Calculations on the surface reaction CH₂OH* → CHOH* + H* on the Si-terminated MnP-type RhSi(011) surface (axes b < a < c) with RPBE//rev-vdW-DF2 (remark: not checked against measurements) yield a ΔE_rxn (species adsorbed separately) of 0.53 eV.
Calculations on a Zn atom (bonded to 3 O and 1 H; to 4 O without the defect; 1.75 Å from the defect) at an O vacancy holding one H (charge +1; as H on metal; the missing O was bonded to 2 Ga and 1 Zn; nearest metals Ga at 1.8 Å, Zn at 1.8 Å, Ga at 2.9 Å, Zn at 3.8 Å and Ga at 3.9 Å) in glassy InGaZnO₄ with HSE06 on r2SCAN geometries (remark: such values missed their lab check; a learned potential made the glass) yield a QCC C_Q for Zn-67 of -27.1 MHz.